DFT results

crystal; case; method; remark; E_ads before reaction (negative = bound) [eV]; E_rxn (product vs. separated reactants) [eV]
otherwise H-covered diamond(001)-2×1; "reaction C2H4(g) → C2H4* (addition to dangling bonds; one C atom bonds to the bare site) at a bare C atom, next to an H-covered C atom, in-plane cell area 1.01 nm²"; RPBE//r2SCAN+rVV10; not checked against measurements; 0.15; -0.25